When the (101) surface of HfRh4Zn2Ga in P4/mmm (ending in half a plane of Zn over Rh) is calculated with r2SCAN meta-GGA, the surface energy is 2.30 J/m2.

When the (10-11) surface of SrMgAu2Ga2 in P-3m1 (a half-occupied layer of Mg termination above Au) is calculated with r2SCAN meta-GGA, the surface energy is 0.95 J/m2.

We ran r2SCAN meta-GGA on the (100) surface of spinel Sn3N4 in Fd-3m (a half-occupied layer of Sn termination above 2 N) and found that its surface energy is 1.86 J/m2.

We ran r2SCAN+rVV10 on the (001) surface of NbV3O10 in P-4m2 (2 O termination above 3 O) and found that its surface energy is 0.21 J/m2.